DFT results

Cd3Zn5Se4Te4 (R3m) by r2SCAN → computed smallest direct gap 0.494 eV
Ca₄O₈SiSn (Cmmm, orthorhombic) by PBEsol → static dielectric constant 31
CsGeTaS5 (P-1) by r2SCAN → longest distance from Ta to its first shell of neighbours 2.599 Å
As₄Ga₃In₅P₄ (Cm, monoclinic), (010) in-plane biaxial strain of +1.5%, no out-of-plane cell relaxation by r2SCAN → energy relative to the unstrained cell 5.478 meV/atom, mean in-plane stress, positive in tension 2.350 GPa
CoGe₂Ir₂PtSi₆ (Pm, monoclinic), under biaxial strain of -3% in the (001) plane by r2SCAN → volume 15 Å³/atom
KIrS2 (P-3m1) by HSE06 → computed band gap 2.4 eV
Br₄Cl₂In₂Pd (I4/mmm, tetragonal), -1.5% axial strain in the [001] direction by LDA → volume 25 Å³/atom
sodium actinium lead sulfide NaAcPb₂S₄ (Cccm, orthorhombic) by PET-OMat-S+D3(BJ) (machine-learned potential) → transverse speed of sound in a polycrystal 2.051 km/s, elastic Debye temperature 230.0 K
intermetallic CuAg (P2₁/m, monoclinic) by r2SCAN → bulk modulus 125 GPa
GeO₄Sn (Cmmm, orthorhombic), under biaxial strain of -1.2% in the (100) plane by PBEsol → hole mass (harmonic mean over directions) 1.320 m_e, energy relative to the unstrained cell 5.293 meV/atom, mean in-plane stress, positive in tension -6.451 GPa
Al₂CuPSe₂ (I4̄m2, tetragonal) by r2SCAN (remark: doubtful) → electron effective mass 0.51 m_e
intermetallic LaIn₂ (Cmmm, orthorhombic), keeping the CeIn₂ lattice by SevenNet-l3i5 (machine-learned potential) → shear modulus (Hill average) 15.71 GPa, Young's modulus (Hill average) 43.59 GPa, elastic constant C11 98.10 GPa, elastic constant C12 74.99 GPa, elastic constant C13 51.32 GPa, elastic constant C33 63.67 GPa
CaHgGe (P63/mmc) by PET-OMat-S (machine-learned potential) (remark: without LO-TO splitting) → highest zone-center phonon 183 cm-1
hafnium palladium nickel silicide HfPdNi₂Si₄ (Pm, monoclinic), -1.2% axial strain in the [001] direction by PBEsol → longest distance from Pd to its first shell of neighbours 3.070 Å, mean transverse strain 0.468 %
Hg₄S₄SeZn (R3m, rhombohedral) by Stillinger-Weber (force field) (remark: without LO-TO splitting) → highest zone-center phonon 406 cm-1
Mg₂Ni₃Si Laves phase, -3% axial strain in the [0001] direction by LDA → density of states within about 0.2 eV of the Fermi level 0.347 states/eV per atom